With PBEsol, we obtain for the monoclinic In$_{2}$GaTe$_{3}$(100) surface (C2/m, No. 12) (6.4 Å thick film) a density of states N(E) averaged over approximately E$_{F}$ ± 0.2 eV of 0.483 states/eV per atom.
Calculations on the cubic Ni$_{4}$AgS$_{8}$(001) surface (F$\bar{4}$3m, No. 216) (9.6 Å thick film) with r2SCAN yield a density of states N(E) averaged over approximately E$_{F}$ ± 0.2 eV of 0.449 states/eV per atom.
Calculations on the (001) surface of FePt2 (I41/amd) (11.5 Å film) with r2SCAN yield a density of states N(E) averaged over approximately E$_{F}$ ± 0.2 eV of 0.734 states/eV per atom and a maximum local spin moment of 3.603 μ_B.
Calculations on the tetragonal TiTaMoAl(110) surface (P4mm, No. 99) (4.6 Å thick film) with PBEsol yield a density of states N(E) averaged over approximately E$_{F}$ ± 0.2 eV of 1.200 states/eV per atom.
Calculations on a thin (110)-oriented layer of Hf$_{4}$C$_{3}$N (~11 Å thick ({100} of the parent cubic lattice), outermost C replaced by Ge) with rev-vdW-DF2 yield a density of states N(E) averaged over approximately E$_{F}$ ± 0.2 eV of 0.324 states/eV per atom.
With PBEsol, we obtain for the (11-20) surface of Ni2Cu2Al3 (R3m) (4.0 Å film) a density of states N(E) averaged over approximately E$_{F}$ ± 0.2 eV of 0.893 states/eV per atom.
With PBEsol+SOC, we obtain for tetragonal Tb$_{2}$Ni$_{2}$Sn (P4/mbm, No. 127) a density of states N(E) averaged over approximately E$_{F}$ ± 0.2 eV of 3.404 states/eV per atom, a maximum local spin moment of 5.727 μ_B and a largest orbital moment magnitude on any atom of 1.630 μ_B.
With r2SCAN, we obtain for the (001) surface of AuSnSb (Pbca) (19.7 Å film) a density of states N(E) averaged over approximately E$_{F}$ ± 0.2 eV of 0.347 states/eV per atom.
Calculations on the tetragonal ScAu$_{4}$(001) surface (I4/m, No. 87) (8.1 Å thick film) with r2SCAN+SOC yield a density of states N(E) averaged over approximately E$_{F}$ ± 0.2 eV of 0.521 states/eV per atom.
Calculations on the (110) surface of WMn2Ga (P4/mmm) (4.2 Å film) with PBEsol yield a density of states N(E) averaged over approximately E$_{F}$ ± 0.2 eV of 0.563 states/eV per atom, a spin polarization near the Fermi level of -27.88 % and a maximum local spin moment of 1.854 μ_B.
With LDA, we obtain for the D019 WIr$_{3}$(10$\bar{1}$0) surface (14.3 Å thick film) (remark: doubtful) a density of states N(E) averaged over approximately E$_{F}$ ± 0.2 eV of 0.731 states/eV per atom.
With r2SCAN+rVV10, we obtain for cubic MgTiAuAg (F$\bar{4}$3m, No. 216) a density of states N(E) averaged over approximately E$_{F}$ ± 0.2 eV of 0.562 states/eV per atom and a ⟨v$_{F}$⟩ of 3.873 10⁵ m/s.